Simulation summary

With LDA, we obtain for Au2VNb2 [I4/mmm] (remark: doubtful: it includes the strain energy of another functional's geometry) a heat of formation of -0.12 eV/atom.
In experiments on TiN (NaCl type, Fm-3m), the formation enthalpy is -336.8 kJ/mol (298 K). Calculations on zinc-blende TiN with LDA (remark: doubtful: it includes the strain energy of another functional's geometry) yield a heat of formation of -1.71 eV/atom.
With PET-OMat-S (machine-learned potential), we obtain for Ni3CoCa2 [C2/m] a heat of formation of -0.09 eV/atom.
Calculations on GaNiPdTi [F-43m] with PBEsol yield a heat of formation of -0.59 eV/atom.